DFT results

When MgCo6Si6 (P6/mmm) is calculated with MACE-MPA-0 (machine-learned potential), the incompressibility is 179 GPa.
When Ag3Au3Sn2 (P-6m2) is calculated with r2SCAN+rVV10, the DOS within ~0.2 eV of EF is 0.257 states/eV per atom.
When hafnium sulfide (HfS₂) (No. 227) (ε_biax = +1% in the (111) plane) is calculated with PET-MAD-S 1.6+D3(BJ) (machine-learned potential), the strain energy per atom is 1.615 meV per atom and the direction-averaged in-plane stress σip (positive for tension) is 1.113 GPa.
We ran PBEsol on vanadium tungsten nitride (VWN₂) (No. 25) and found that its lowest optical phonon frequency at Γ (imaginary shown as negative) is 218.0 1/cm.
When In3V3N8 (P-6) is calculated with PBE, the ΔHf is -0.22 eV per atom.
We ran PBE on GaInNSb (No. 17) and found that its density ρ is 5.920 g/cm3, its average nearest-neighbor distance ⟨dNN⟩ is 2.299 angstrom, its lattice parameter a is 5.075 angstrom, its b-axis length is 6.995 angstrom, its unit-cell parameter c is 5.062 angstrom and its mean bond length between the N site and its 4 nearest neighbours is 2.134 angstrom.
We ran MACE-MPA-0 (machine-learned potential) on iron cobalt nickel silicide (Fe₂Co₆NiSi₃) (No. 139) (-2% uniaxial strain parallel to [100]) and found that its V/N is 10.9 Å³/atom.
We ran r2SCAN on intermetallic Cu₃Zn (No. 47) (remark: doubtful: it includes the strain energy of another functional's geometry) and found that its ΔHf is -0.05 eV per atom. Experiment gives Cu3Zn (phase not stated) a formation enthalpy of -30.1 kJ/mol (298 K).